Formula  Symmetry  Theory  Result
trigonal TlSrTbBr6  P-31c  r²SCAN+rVV10  distance between the nearest terbium and bromine atoms 2.81 Å; distance between the nearest strontium and bromine atoms 3.03 Å; distance between the nearest thallium and bromine atoms 3.28 Å
triclinic Ag2PbCuBr6  P1  r²SCAN+U+rVV10  distance between the nearest copper and bromine atoms 2.48 Å; distance between the nearest silver and bromine atoms 2.70 Å; distance between the nearest lead and bromine atoms 2.94 Å
alpha-Na2PtO3  -  r²SCAN  distance between the nearest platinum and oxygen atoms 2.06 Å; distance between the nearest sodium and oxygen atoms 2.24 Å
C7H12O6  P21  r²SCAN+rVV10  distance between the nearest hydrogen and oxygen atoms 0.98 Å; distance between the nearest carbon and hydrogen atoms 1.09 Å; distance between the nearest carbon and oxygen atoms 1.22 Å
orthorhombic Sr2Rh3Ge2  Pmma  r²SCAN  distance between the nearest rhodium and germanium atoms 2.44 Å; distance between the nearest strontium and rhodium atoms 3.04 Å
Cr2S3  P-3  r²SCAN  distance between the nearest chromium and sulfur atoms 2.37 Å
monoclinic Cs3Ce2BiTe6  C2/m  r²SCAN+rVV10  distance between the nearest bismuth and tellurium atoms 3.17 Å; distance between the nearest cerium and tellurium atoms 3.21 Å; distance between the nearest cesium and tellurium atoms 3.79 Å
SrMnO3  P63mc  r²SCAN+U  distance between the nearest manganese and oxygen atoms 1.89 Å; distance between the nearest strontium and oxygen atoms 2.62 Å
hexagonal Dy5NiPb3  P63/mcm  r²SCAN  distance between the nearest dysprosium and nickel atoms 2.73 Å; distance between the nearest dysprosium and lead atoms 3.17 Å
monoclinic C8H10N2  P21/c  r²SCAN+rVV10  distance between the nearest carbon and hydrogen atoms 1.09 Å; distance between the nearest carbon and nitrogen atoms 1.16 Å
monoclinic LaYAu4  C2/m  r²SCAN  first-neighbor distance r(Au–Au) 2.93 Å; distance between the nearest yttrium and gold atoms 3.00 Å; distance between the nearest lanthanum and gold atoms 3.16 Å
monoclinic CuBrCl4  C2/c  r²SCAN+rVV10  distance between the nearest copper and chlorine atoms 2.31 Å; distance between the nearest bromine and chlorine atoms 2.37 Å
rhombohedral Ba3(PO4)2  R-3m  r²SCAN  distance between the nearest phosphorus and oxygen atoms 1.54 Å; distance between the nearest barium and oxygen atoms 2.65 Å
Co3MnTe4  P-43m  r²SCAN  distance between the nearest cobalt and tellurium atoms 2.61 Å; distance between the nearest manganese and tellurium atoms 2.67 Å
K3ScGe2O7  P63/mmc  r²SCAN  distance between the nearest germanium and oxygen atoms 1.74 Å; distance between the nearest scandium and oxygen atoms 2.11 Å; distance between the nearest potassium and oxygen atoms 2.84 Å
trigonal AgCdInCl6  P-31c  r²SCAN+rVV10  distance between the nearest indium and chlorine atoms 2.53 Å; distance between the nearest cadmium and chlorine atoms 2.62 Å; distance between the nearest silver and chlorine atoms 2.74 Å
monoclinic Ca2Fe(BO3)2  C2/m  r²SCAN+U  distance between the nearest boron and oxygen atoms 1.35 Å; distance between the nearest iron and oxygen atoms 2.09 Å; distance between the nearest calcium and oxygen atoms 2.43 Å
C14H8Mn2N12W  P-1  r²SCAN+rVV10  distance between the nearest nitrogen and hydrogen atoms 1.01 Å; distance between the nearest carbon and hydrogen atoms 1.08 Å; distance between the nearest carbon and nitrogen atoms 1.16 Å; distance between the nearest manganese and nitrogen atoms 2.02 Å; distance between the nearest tungsten and carbon atoms 2.12 Å
AgCuMnCl6  C2/c  r²SCAN+U  distance between the nearest copper and chlorine atoms 2.29 Å; distance between the nearest manganese and chlorine atoms 2.33 Å; distance between the nearest silver and chlorine atoms 2.58 Å
triclinic C6H7N3OS  P-1  r²SCAN+rVV10  distance between the nearest hydrogen and nitrogen atoms 1.02 Å; distance between the nearest carbon and hydrogen atoms 1.08 Å; distance between the nearest carbon and oxygen atoms 1.25 Å; distance between the nearest carbon and nitrogen atoms 1.34 Å; first-neighbor distance r(C–C) 1.37 Å; distance between the nearest carbon and sulfur atoms 1.69 Å
V2RuIr5  Amm2  r²SCAN  distance between the nearest vanadium and ruthenium atoms 2.65 Å; distance between the nearest vanadium and iridium atoms 2.66 Å
cubic Li2IrIn  F-43m  r²SCAN  distance between the nearest lithium and indium atoms 2.71 Å; distance between the nearest lithium and iridium atoms 2.71 Å; first-neighbor distance r(Li–Li) 2.71 Å
Sn2TeAt2  R-3m  r²SCAN+rVV10  distance between the nearest tin and tellurium atoms 3.17 Å; distance between the nearest tin and astatine atoms 3.26 Å
monoclinic KHoSiS4  P21  r²SCAN  distance between the nearest silicon and sulfur atoms 2.10 Å; distance between the nearest holmium and sulfur atoms 2.76 Å; distance between the nearest potassium and sulfur atoms 3.21 Å
cubic YScNiIr  F-43m  r²SCAN  distance between the nearest scandium and nickel atoms 2.85 Å; distance between the nearest yttrium and iridium atoms 2.85 Å; distance between the nearest yttrium and nickel atoms 2.85 Å
rhombohedral Ba3MoO6  R-3  r²SCAN  distance between the nearest molybdenum and oxygen atoms 1.94 Å; distance between the nearest barium and oxygen atoms 2.63 Å
Sr3Ag2Sb3  Cmcm  r²SCAN+rVV10  distance between the nearest silver and antimony atoms 2.81 Å; distance between the nearest strontium and antimony atoms 3.29 Å; distance between the nearest strontium and silver atoms 3.33 Å
Ba2MnIrO6  Fm-3m  r²SCAN+U  distance between the nearest iridium and oxygen atoms 1.94 Å; distance between the nearest manganese and oxygen atoms 2.14 Å; distance between the nearest barium and oxygen atoms 2.89 Å
monoclinic Tl3CmCl6  P21/c  r²SCAN+rVV10  shortest Cm–Cl bond length 2.70 Å; distance between the nearest thallium and chlorine atoms 3.08 Å
KHg2AlSe4  I222  r²SCAN+rVV10  distance between the nearest aluminum and selenium atoms 2.40 Å; distance between the nearest mercury and selenium atoms 2.49 Å; distance between the nearest potassium and selenium atoms 3.48 Å
orthorhombic Na2MgTe2  Ibam  r²SCAN+rVV10  distance between the nearest magnesium and tellurium atoms 2.79 Å; distance between the nearest sodium and tellurium atoms 3.10 Å
monoclinic C10H10Cl2CoN2O2  C2/c  r²SCAN+rVV10  distance between the nearest nitrogen and hydrogen atoms 1.02 Å; distance between the nearest hydrogen and carbon atoms 1.08 Å; distance between the nearest carbon and oxygen atoms 1.29 Å; distance between the nearest cobalt and oxygen atoms 1.94 Å; distance between the nearest cobalt and chlorine atoms 2.26 Å